{"compound": "wurtzite CoO(0001) with 5.7 bridging OH per nm² (a model of cobalt's native oxide) versus amorphous SiO2 with 4.1 OH per nm²", "system": "initial uptake of (cyclopentadienyl)trimethoxohafnium with no inhibitor, precursor at 10 Pa", "method": "transition-state theory on HSE06-D3(BJ)//r²SCAN+rVV10 (no better than guessing on published processes)", "remark": "r2SCAN+rVV10 missed its lab check on sticking probabilities; first steps on ideal surfaces, not a film's selectivity; one patch of a glass that a learned potential made; the slab has a lower form; this approach missed its lab check on selectivity", "log10(rate on oxidised Co / rate on SiO2) at 150 °C": 0.0, "log10(rate on oxidised Co / rate on SiO2) at 250 °C": 0.0, "log10(rate on oxidised Co / rate on SiO2) at 350 °C": 0.4}